Calculated properties

Compound & System & Method & Remark & Stable charge with the Fermi level at the VBM of monoclinic HfO2 [e] & Stable charge with the Fermi level at the CBM of monoclinic HfO2 [e] \\
\hline
Cl-decorated V_O near the interface between the (001) face of monoclinic HfO₂ and amorphous SiO₂ & at a depth of 0.7 Å in monoclinic HfO₂ from interface 1 & HISS & one site in one model; shallow levels aren't counted; the defect moves or rebonds away from this site & 1 & -1 \\